formula, space group, system, functional, remark, result
w-aluminum nitride, -, "(Zr(Al)–C(N)) defect complex, in its lowest form at each charge", DD-r²SCAN, not checked against measurements, "lowest principal value of the elastic dipole (positive if it expands the crystal) (charge +1, Fermi level at the valence band top) 13.5 eV; middle principal value of the elastic dipole (positive if it expands the crystal) (charge +1, Fermi level at the valence band top) 17.0 eV; highest principal value of the elastic dipole (positive if it expands the crystal) (charge +1, Fermi level at the valence band top) 17.0 eV"
m-hafnium oxide, -, "(W(Hf)–Si(Hf)) defect complex, in its lowest form at each charge", DD-r²SCAN, the supercell may bias an open shell's anisotropy; not checked against measurements, "lowest principal value of the elastic dipole (positive if it expands the crystal) (charge +1, Fermi level at the valence band top) -22.6 eV; middle principal value of the elastic dipole (positive if it expands the crystal) (charge +1, Fermi level at the valence band top) -3.8 eV; highest principal value of the elastic dipole (positive if it expands the crystal) (charge +1, Fermi level at the valence band top) -2.0 eV"
sapphire (alumina), -, "(Zn(Al)–Ca(Al)) defect complex, in its lowest form at each charge", HSE, the supercell may bias an open shell's anisotropy; not checked against measurements, "lowest principal value of the elastic dipole (positive if it expands the crystal) (charge -1, Fermi level at the valence band top) 17.9 eV; middle principal value of the elastic dipole (positive if it expands the crystal) (charge -1, Fermi level at the valence band top) 29.8 eV; highest principal value of the elastic dipole (positive if it expands the crystal) (charge -1, Fermi level at the valence band top) 37.4 eV"
beta-Ga2O3, C2/m, "Hf on Ga's site next to interstitial O, in its lowest form at each charge", DD-r²SCAN, not checked against measurements, "lowest principal value of the elastic dipole (positive if it expands the crystal) (charge +1, Fermi level at the valence band top) 14.9 eV; middle principal value of the elastic dipole (positive if it expands the crystal) (charge +1, Fermi level at the valence band top) 18.8 eV; highest principal value of the elastic dipole (positive if it expands the crystal) (charge +1, Fermi level at the valence band top) 22.1 eV"
wurtzite GaN, P63mc, "Mn on Ga's site next to Zn on Ga's site, in its lowest form at each charge", HSE, not checked against measurements, "lowest principal value of the elastic dipole (positive if it expands the crystal) (charge +1, Fermi level at the valence band top) -1.6 eV; middle principal value of the elastic dipole (positive if it expands the crystal) (charge +1, Fermi level at the valence band top) 1.2 eV; highest principal value of the elastic dipole (positive if it expands the crystal) (charge +1, Fermi level at the valence band top) 1.4 eV"
diamond cubic Si, Fd-3m, "B on Si's site next to Pt on Si's site, in its lowest form at each charge", DD-r²SCAN, -, "lowest principal value of the elastic dipole (positive if it expands the crystal) (charge -1, Fermi level at the valence band top) -18.1 eV; middle principal value of the elastic dipole (positive if it expands the crystal) (charge -1, Fermi level at the valence band top) -18.1 eV; highest principal value of the elastic dipole (positive if it expands the crystal) (charge -1, Fermi level at the valence band top) -3.7 eV"
4H-silicon carbide, -, "(N(i)–Cl(C)) defect complex, in its lowest form at each charge", r²SCAN, not checked against measurements, lowest principal value of the elastic dipole (positive if it expands the crystal) (charge 0) 10.6 eV; middle principal value of the elastic dipole (positive if it expands the crystal) (charge 0) 10.6 eV; highest principal value of the elastic dipole (positive if it expands the crystal) (charge 0) 50.0 eV